With HSE, we obtain for BrCl<sub>5</sub>Cs<sub>2</sub>KMo (I4mm) (remark: doubtful) an electron band mass of 1.84 m0.
Calculations on In2Al3P4Sb (R3m) with LAK yield an electron band mass of 0.39 m0.
Calculations on BeS<sub>3</sub>Te<sub>2</sub>Zn<sub>4</sub> (R3m) with EV93 yield an electron band mass of 0.22 m0.
Calculations on BiCuF<sub>2</sub>S (Cmcm) with HSEsol yield an electron band mass of 0.50 m0.